Computed values

Q: What does DFT (r2SCAN) give for Sr2Pd2In [Immm]?
A: The optical absorption per unit volume of a small spherical particle in water between 400 and 700 nm is 31 μm²/μm³ and the optical absorption per unit volume of a small spherical particle in water between 700 and 1350 nm is 6.6 μm²/μm³.

Task: estimate the DFT (r2SCAN) result for HfTi5Fe6 [Cmmm].
Answer: optical absorption per unit volume of a small spherical particle in water between 400 and 700 nm 6.7 μm²/μm³ and optical absorption per unit volume of a small spherical particle in water between 700 and 1350 nm 2.6 μm²/μm³

Task: estimate the DFT (r2SCAN) result for Au2Pt7La3 [R-3m, No. 166].
Answer: optical absorption per unit volume of a small spherical particle in water between 400 and 700 nm 14 μm²/μm³ and optical absorption per unit volume of a small spherical particle in water between 700 and 1350 nm 4.5 μm²/μm³

Task: estimate the DFT (r2SCAN) result for AlZnCa2 [Fm-3m, No. 225].
Answer: optical absorption per unit volume of a small spherical particle in water between 400 and 700 nm 22 μm²/μm³ and optical absorption per unit volume of a small spherical particle in water between 700 and 1350 nm 9.7 μm²/μm³

Task: estimate the DFT (r2SCAN) result for FeLiAs [P4/nmm, No. 129].
Answer: optical absorption per unit volume of a small spherical particle in water between 400 and 700 nm 14 μm²/μm³ and optical absorption per unit volume of a small spherical particle in water between 700 and 1350 nm 2.9 μm²/μm³

Q: What does DFT (r2SCAN) give for Pt2PdSc4 [R-3m, No. 166]?
A: The optical absorption per unit volume of a small spherical particle in water between 400 and 700 nm is 23 μm²/μm³ and the optical absorption per unit volume of a small spherical particle in water between 700 and 1350 nm is 6.2 μm²/μm³.

Task: estimate the DFT (r2SCAN) result for CaLaAgIn [F-43m].
Answer: optical absorption per unit volume of a small spherical particle in water between 400 and 700 nm 28 μm²/μm³ and optical absorption per unit volume of a small spherical particle in water between 700 and 1350 nm 7.2 μm²/μm³

Task: estimate the DFT (r2SCAN) result for Tl5Th3 [Cmcm, No. 63].
Answer: optical absorption per unit volume of a small spherical particle in water between 400 and 700 nm 15 μm²/μm³ and optical absorption per unit volume of a small spherical particle in water between 700 and 1350 nm 4.1 μm²/μm³

Task: estimate the r2SCAN+rVV10 result for LaAsSe [I4/mmm].
Answer: optical absorption per unit volume of a small spherical particle in water between 400 and 700 nm 23 μm²/μm³ and optical absorption per unit volume of a small spherical particle in water between 700 and 1350 nm 5.8 μm²/μm³

Task: estimate the DFT (r2SCAN) result for In4PdMg5 [P4/mmm, No. 123].
Answer: optical absorption per unit volume of a small spherical particle in water between 400 and 700 nm 8.1 μm²/μm³ and optical absorption per unit volume of a small spherical particle in water between 700 and 1350 nm 1.6 μm²/μm³

Q: What does DFT (r2SCAN) give for Ir12Y2P7 [P-3, No. 147]?
A: The optical absorption per unit volume of a small spherical particle in water between 400 and 700 nm is 9.7 μm²/μm³ and the optical absorption per unit volume of a small spherical particle in water between 700 and 1350 nm is 5.4 μm²/μm³.

Task: estimate the DFT (r2SCAN) result for La2Pt4AgGe3 [P-4m2].
Answer: optical absorption per unit volume of a small spherical particle in water between 400 and 700 nm 18 μm²/μm³ and optical absorption per unit volume of a small spherical particle in water between 700 and 1350 nm 7.5 μm²/μm³